Computed values

ωB97M-V//r2SCAN+rVV10 gives trimethylamine adsorbed on a-Al<sub>2</sub>O<sub>3</sub> slab with 7.2 surface OH per nm² (1.11 nm² cell) (remark: not checked against measurements; one patch of a glass that a learned potential made; the slab has a lower form) a molecular adsorption energy (negative if bound) of -1.50 eV. transition-state theory on r2SCAN+rVV10 predicts that the reaction [C2H3O2]* + Ru(EtCp)(NC4H4) → EtCp* + [C2H3O2]Ru(NC4H4)* (Ru(EtCp)(NC4H4) = (ethylcyclopentadienyl)(pyrrolyl)ruthenium) at a full inhibitor layer of acetic acid (bound by AcOH → C2H3O2* + ½ H2; 7.6 per nm²) on clean (0001) surface of ruthenium (1.57 nm² cell, gas at 10 Pa) (remark: not checked against measurements; from a constrained structure, not a true saddle; with estimated vibrations) has a log10 of the prefactor of the reaction from the adsorbed state in s⁻¹ (250 °C) of 12.9 and a log10 of the rate constant of the reaction from the adsorbed state in s⁻¹ (250 °C) of -61.1. transition-state theory on r2SCAN+rVV10 (no better than guessing on published processes) gives the initial uptake of GeH4 with no inhibitor on bare Si(100), with buckled dimers (p(2×2)) versus amorphous Si2N2O with 1.7 NH2, 3.4 OH and 3.4 NH per nm² (precursor at 10 Pa) (remark: this method missed its lab check on sticking probabilities; first steps on ideal surfaces, not a film's selectivity; one patch of a glass that a learned potential made; the slab has a lower form; this approach missed its lab check on selectivity; uptake on bare Si may be too low) a log10 of the uptake rate on bare Si over that on Si2N2O (400 °C) of 11.4, a log10 of the uptake rate on bare Si over that on Si2N2O (500 °C) of 10.0 and a log10 of the uptake rate on bare Si over that on Si2N2O (600 °C) of 8.6. rev-vdW-DF2 gives the reaction Ti(C6H6)2* → Ti(C6H6)* + C6H6* on Si-terminated C54-TiSi2(111) (remark: this method missed its lab check; the saddle is mainly another motion than the bond's breaking) an activation barrier from the adsorbed reactant of 0.80 eV and an energy of the transition state relative to the gas-phase reactant of -0.26 eV. r2SCAN+rVV10 gives NH-adsorbed α-cristobalite SiO<sub>2</sub> (101) surface, 4.9 single silanol groups/nm² (coverage 0.61 per nm², intact) (remark: at best metastable, as a reacted form is lower in r2SCAN+rVV10) a net Bader charge on the adsorbate of 0.01 e, a vacuum level shift on adsorption of -0.14 eV and a magnitude of the adsorbate's Hirshfeld spin moment of 1.92 μB. r2SCAN-D4//ωB97X-D3(BJ) predicts that the gas-phase dissociative electron attachment e⁻ + La(OMe)2 → La(OMe) + OCH3⁻ (remark: not checked against measurements) has a thermochemical threshold energy at 0 K of 3.12 eV. PBE0-D3(BJ)//ωB97X-D3(BJ) gives electron-impact ion-pair formation from gas-phase WO<sub>2</sub>H giving W(O)H⁺ and O⁻ (remark: not checked against measurements) a thermochemical threshold energy at 0 K of 13.73 eV. optB88-vdW//rev-vdW-DF2 predicts that AlCl3F* → AlCl3* + F* on the Al-terminated Al3Ta(110) surface (remark: this method puts whole depositions too far uphill) has a reaction energy (each species adsorbed separately) of 0.14 eV. r²SCAN gives vacancy-mediated migration of Al in hexagonal MoP [P-6m2] (on Mo's site, paired with a vacancy of Mo, rich limits set by the pure elements or spontaneous vacancies, ignoring other compounds) (remark: this method missed its lab check; a structure wasn't relaxed in its final electronic state; a saddle isn't fully relaxed; diffusion in real samples may be far faster) an activation energy of diffusion with equilibrium vacancies (Mo-rich) of 5.96 eV and an activation energy of diffusion with equilibrium vacancies (P-rich) of 4.54 eV. scalar-relativistic r2SCAN predicts that the isolated neutral H–La diatomic system (lowest electronic state found, positive if the La end is positive) has a dipole moment (1.2 Å apart) of 0.76 D, a dipole moment (1.3 Å apart) of 0.73 D, a dipole moment (1.4 Å apart) of 1.11 D, a dipole moment (1.5 Å apart) of 1.38 D and a dipole moment (1.6 Å apart) of 1.68 D. CCSD(T)//ωB97X-D3(BJ) predicts that the gas-phase dissociative ionization e⁻ + LaCp → La⁺ + Cp + 2 e⁻ (remark: not checked against measurements; a ground state's spin is unsure; an atom's spin-orbit lowering may be too small) has a thermochemical threshold energy at 0 K of 9.77 eV. DFT-LDA predicts that rutile TiO2 with 2 Al for Ti and 1 O vacancy in 8 formula units (lowest arrangement found, (101) film clamped to the lattice of SnO2, space group P1, the ideal rutile cell's axes) (remark: the same calculation in PBEsol on the r2SCAN+rVV10 structure missed its lab check) has an optical permittivity along a of 5.12, an optical permittivity along b of 5.19 and an optical permittivity along c of 6.34. LC-ωPBE-D3(BJ)/SMD//B3LYP-D4 predicts that the aqueous oxidation of the Si-Ge bond of SiH-Ge at a corner of a ten-atom cage cut from silicon and capped with H, as on a (111) face, with Si elsewhere (a cluster model of SiGe) by H2O2 (3 further explicit waters, etchant at 1 mol/L, multistep oxidation) (remark: this method missed its lab check; ωB97M-V's barriers for Ge and SiGe are far above those from measured etch rates) has a Gibbs energy barrier at 25 °C (largest rise from the reactants or any minimum reached first) of 165.8 kJ/mol and a log10 of the Eyring rate per bond in s⁻¹ (25 °C, 1 mol/L of etchant) of -16.3. r²SCAN predicts that cadmium on a hafnium site at an I2-type (0001) stacking fault in hexagonal Hf [P6<sub>3</sub>/mmc] (remark: this method missed its lab check) has a change in the fault energy per 1% of sites (estimated for a dilute random solution) of -20.9 mJ/m². PW6B95-D3(BJ)//ωB97X-D3(BJ) gives the gas-phase oxidative addition NbCp(CO)3 + Si2H6 → Nb(SiH3)2Cp(CO)3 (remark: the same calculation in ωB97M-V missed its lab check on transition metals' reaction enthalpies) a reaction enthalpy at 298 K of -120.1 kJ/mol. ωB97X-D3(BJ) gives gaseous Zn(OAc)2⁺ (doublet, rearranged, cation of: bis(acetato)zinc) a zero-point energy of 2.754 eV. B3LYP-D4/C-PCM predicts that the first intermediate in the aqueous cleavage of the Si-N bond of Si(NHSiH3)3-NH2 (a cluster model of silicon nitride) by F⁻ (3 further explicit waters, etchant at 1 mol/L, associative path; at this point: adduct) has a Si-N distance (bond to the leaving group) of 1.836 Å, a Si-F distance (new bond) of 1.842 Å and an angle between the new bond and the bond to the leaving group of 177 degrees. ωB97M-V//ωB97X-D3(BJ) gives the gas-phase dissociative electron attachment e⁻ + SiH3(SMe) → SiH2(SMe) + H⁻ (remark: not checked against measurements) a thermochemical threshold energy at 0 K of 3.06 eV. r2SCAN+rVV10 predicts that the etch step (*N)2(*NH)Si(NH2) + HF(g) → (*N)2SiF(NH2)···*NH2 (HF adding across the Si-N back bond (to *NH), with a neighbouring group of the surface as the proton's relay) on a-Si<sub>3</sub>N<sub>4</sub> surface model with 4.3 NH<sub>2</sub> sites and 4.3 NH sites per nm² (at the Si that starts bonded to N at 1.71, N at 1.71, N at 1.81 and N at 1.85 Å, 1.16 nm² cell) (remark: one patch of a glass that a learned potential made; one site of one small amorphous model; the saddle covers only a later part of the step; the surface is metastable, as it has a lower form) has a zero-point correction to the activation barrier (from the start of the path) of 0.00 eV and a zero-point correction to the transition-state energy (relative to the separated reactants) of 0.12 eV. PBEsol + Landauer transport predicts that the asymmetric 35.4° grain boundary (1 -4 1)/(-11 -4 5) (Σ27) in bcc W (remark: the same calculation in r2SCAN missed its lab check; a form of nearly equal energy has another resistance) has a specific resistance of 1.36 fΩ m², a mean electron reflection probability (incident from the (1 -4 1) grain) of 56.6 %, a mean electron reflection probability (incident from the (-11 -4 5) grain) of 55.7 % and a Landauer conductance per area of 0.4119 ×10¹⁵ S/m². r²SCAN gives an In atom (bonded to 4 O and 1 H; to 5 O without the defect; 2.07 Å from the defect) at an O vacancy holding one H (charge +1; as H on metal; the missing O was bonded to 1 In, 1 Ga and 1 Zn; nearest metals Zn at 1.8 Å, In at 2.2 Å, Ga at 2.7 Å, Zn at 3.3 Å and Zn at 3.7 Å) in amorphous oxide with a metal composition of In:Ga:Zn = 1:3:2 (remark: not checked against measurements; a learned potential made the glass; without the cell's charged background, about 0.2 eV higher per unit of positive charge; with the core hole its sign may differ) an initial-state In 1s binding-energy shift (relative to its element's mean in the defect-free film) of 0.66 eV and an initial-state In 1s binding-energy shift (relative to the same atom without the defect) of 0.32 eV. scalar-relativistic MP2 gives an isolated pair of neutral Al atoms (lowest electronic state found, relative to the separate atoms) (remark: not checked against measurements) an interaction energy (1.4 Å apart) of 12.70 eV, an interaction energy (1.5 Å apart) of 8.824 eV, an interaction energy (1.6 Å apart) of 5.837 eV, an interaction energy (1.8 Å apart) of 1.900 eV, an interaction energy (2 Å apart) of -0.142 eV and an interaction energy (2.2 Å apart) of -1.047 eV. r²SCAN predicts that interstitial As at the Σ13 (510)[001] symmetric tilt grain boundary in diamond-cubic Si (most stable interstitial site, charge 0, one solute atom per 1.51 nm²) (remark: not checked against measurements) has a segregation energy from an interstitial site in bulk Si (negative if bound) of -2.24 eV. transition-state theory on optB88-vdW//r2SCAN+rVV10 gives the reaction [C4H10O3P]* + MoO2Cl2 → Cl* + [C4H10O3P]MoO2Cl* at a full inhibitor layer of butylphosphonic acid (bound by BuPO3H2 → PC4H10O3* + ½ H2; 5.4 per nm²) on clean (111) surface of copper (1.48 nm² cell, gas at 10 Pa) (remark: not checked against measurements; a chelated product may be lower; a higher saddle may lie on the way; from a constrained structure, not a true saddle; the product can fall back, so it assumes a further step that takes 1 s; the top may be a constrained point on the way into the layer; with estimated vibrations) a log10 of the net rate per site in s⁻¹, ignoring competing reactions (250 °C) of -12.5, a log10 of the net rate per site in s⁻¹, ignoring competing reactions (400 °C) of -11.4 and a log10 of the net rate per site in s⁻¹, ignoring competing reactions (550 °C) of -11.6.